First-principles data

LDA run on SnHf3O8 (P-43m), external pressure of 5 GPa finished: electron effective mass m* = 0.91 m_0
PBEsol run on SiGeN2O (P2_1) finished: electron effective mass m* = 0.42 m_0
r2SCAN+rVV10 run on Ga2Al2GeO8 (C2/m), -0.5% uniaxial strain along [010] finished: electron effective mass m* = 0.35 m_0
GLLB-SC run on AlGaP2 (R3m), shear strain of +3.6% between the [0001] and [1-100] directions finished: electron effective mass m* = 0.30 m_0